First-principles data

r2SCAN+rVV10 gives wurtzite GaN [P63mc] a density-of-states mass of the electrons of 0.19 mₑ, a density-of-states mass of the holes of 2.41 mₑ, an electrons' least distance to the next band, among the states near their edge of 2.40 eV, an electron mass in the lightest direction of 0.18 mₑ, an electron mass in the heaviest direction of 0.20 mₑ and a distance from the electrons' edge to the other spin's of 0.00 eV. In experiments on it, the electron mass is 0.2 m_e (wurtzite, 300 K).
r2SCAN+rVV10 gives Cu2CdSiS4 [Pmn21] a density-of-states mass of the electrons of 0.24 mₑ, a density-of-states mass of the holes of 1.34 mₑ, an electrons' least distance to the next band, among the states near their edge of 0.62 eV, an electron mass in the lightest direction of 0.21 mₑ, an electron mass in the heaviest direction of 0.31 mₑ and a distance from the electrons' edge to the other spin's of 0.00 eV.